Computed values

Within DFT (LDA), Co2NiSn6 [P-3m1] is found to have a density of states within about 0.2 eV of the Fermi level of 0.370 states/eV per atom.
VSe2 [P-3m1] (at the lattice parameters of SnSe2) was studied in DFT (LDA) (remark: doubtful), where its mean Fermi velocity equals 1.523 10⁵ m/s.
Mg2CdZn3O6 [P3m1] was studied in DFT-PBE, where its hole mass (harmonic mean over directions) equals 1.170 m_e, its shear modulus (Hill average) equals 64.60 GPa, its Young's modulus (Hill average) equals 169.9 GPa, its elastic constant C11 equals 251.1 GPa and its elastic constant C12 equals 108.0 GPa.
Ga7CCl12 [R-3] was studied in PET-MAD-S 1.6 (machine-learned potential), where its volume equals 21 Å³/atom.
ScIn2GaO6 [P-6m2] was studied in rVV10, where its mean electron effective mass equals 0.22 m_e.
Ga2AlNSb2 [I-4m2] (+2% equibiaxial strain in (110)) was studied in DFT-PBE, where its density of states within about 0.2 eV of the Fermi level equals 0.353 states/eV per atom, its energy relative to the unstrained cell equals 3.893 meV/atom and its mean in-plane stress, positive in tension equals 1.348 GPa.
VWN2 [Imm2] was studied in DFT-PBEsol, where its density of states within about 0.2 eV of the Fermi level equals 0.496 states/eV per atom and its mean Fermi velocity equals 4.071 10⁵ m/s.
Within DFT-r2SCAN, HfTiN [Pm] is found to have a mean distance from the Ti site to its 3 nearest neighbours of 2.107 Å.